Calculations on CsLaSTe in R3m, rhombohedral with HSE yield a computed direct band gap of 2.837 eV.
Calculations on In5GaN6 in C222, orthorhombic with LDA (remark: doubtful: it includes the strain energy of another functional's geometry) yield a formation energy of -0.28 eV per atom.
Calculations on Pt2Au in I4/mmm, tetragonal (in the Pt2Pd lattice) with r²SCAN yield an ab-plane electron-phonon resistivity at room temperature of 8.178 μΩ·cm, a phonon contribution to the c-axis resistivity at room temperature of 9.039 μΩ·cm, an electron-phonon coupling constant λ of 0.340 and an electron mean free path at room temperature of 9.962 nm.
With PET-OMat-S (machine-learned potential), we obtain for cadmium selenogallate (CdGa2Se4) in P-42m, tetragonal a minimum optical phonon frequency ω_min at the Γ point (imaginary modes negative) of 56.45 cm^-1.
With r²SCAN, we obtain for AgSbS in Pmn21 (remark: without LO-TO splitting) a highest optical phonon frequency at Γ of 325 cm^-1.
With MS2, we obtain for NaBiSSe in R3m, rhombohedral a computed direct band gap of 1.691 eV.
Calculations on Mg2Ni3Si in R-3m with GGA-PBEsol yield an elastic stiffness coefficient c33 of 287.0 GPa, an elastic stiffness coefficient c44 of 70.05 GPa, a Poisson's ratio (Hill) of 0.256, a longitudinal sound speed in the polycrystalline material of 6.736 km/s, a transverse elastic wave velocity in the polycrystal of 3.855 km/s and an elastic Debye temperature θD of 544.1 K.
Calculations on MoWS6 in P4/n, tetragonal with GGA-PBEsol (remark: doubtful: it relaxed to a cell whose proportions differ from the given one's by over 8%) yield a formation energy of -0.38 eV per atom.